{"formula": "yttrium gallium aluminum nitride (YGaAlN₃)", "sg": "Imm2", "case": "at the lattice parameters of InGaAlN₃", "xc": "revPBE", "harmonic mean of the directional hole effective masses [m_e]": 0.505}
{"formula": "Li8S3O", "sg": "Pm-3m", "case": "+0.75% biaxial strain in the (001) plane", "xc": "r2SCAN", "harmonic mean of the directional hole effective masses [m_e]": 0.828}
{"formula": "lead chloride (PbCl₂)", "case": "2D slab", "xc": "PW91", "harmonic mean of the directional hole effective masses [m_e]": 1.905, "mean in-plane stiffness (2D Young's modulus) [N/m]": 15.89}
{"formula": "GeMg₂N₄Si", "sg": "Pc", "xc": "revPBE+D3", "harmonic mean of the directional hole effective masses [m_e]": 1.691}
{"formula": "strontium calcium titanium oxide (SrCaTi₂O₆)", "sg": "Cmcm", "xc": "PW91", "remark": "doubtful", "harmonic mean of the directional hole effective masses [m_e]": 1.660}
{"formula": "SnO2", "sg": "C2/c", "xc": "PBEsol", "remark": "doubtful", "harmonic mean of the directional hole effective masses [m_e]": 1.458}
{"formula": "zirconium cobalt antimonide (ZrCoSb)", "sg": "F4̄3m", "case": "at the lattice parameters of ZrCoBi", "xc": "PBE", "harmonic mean of the directional hole effective masses [m_e]": 1.309, "maximum site-projected spin moment [μ_B]": 0.000}
{"formula": "Cd₃HgSeTe₄Zn", "sg": "C222", "xc": "r2SCAN", "harmonic mean of the directional hole effective masses [m_e]": 0.166}
{"formula": "HfTi2SiO8", "sg": "Pmmm", "case": "at 2.5 GPa", "xc": "LAK", "harmonic mean of the directional hole effective masses [m_e]": 2.313}
{"formula": "barium lead zirconium oxide (BaPbZr₂O₆)", "sg": "Pmm2", "xc": "PBE", "harmonic mean of the directional hole effective masses [m_e]": 0.714}
{"formula": "gallium sulfide (GaS)", "sg": "R3m", "xc": "r2SCAN+D3(BJ)", "harmonic mean of the directional hole effective masses [m_e]": 0.424}
{"formula": "zinc platinum oxide (ZnPtO₃)", "sg": "Cmcm", "xc": "PBE", "remark": "doubtful", "harmonic mean of the directional hole effective masses [m_e]": 1.876}
{"formula": "tin hafnium oxide (SnHf₃O₈)", "sg": "P3m1", "case": "under biaxial strain of -3% in the (101̄0) plane", "xc": "PBE", "remark": "doubtful", "harmonic mean of the directional hole effective masses [m_e]": 1.964}
{"formula": "Ga3PAsSb", "sg": "Imm2", "xc": "GLLB-SC", "harmonic mean of the directional hole effective masses [m_e]": 0.114}
{"formula": "t-O₂Zr", "xc": "PBE", "remark": "doubtful", "harmonic mean of the directional hole effective masses [m_e]": 1.476}
{"formula": "spinel Y2CdS4", "sg": "Fd-3m", "xc": "PBEsol", "harmonic mean of the directional hole effective masses [m_e]": 0.485}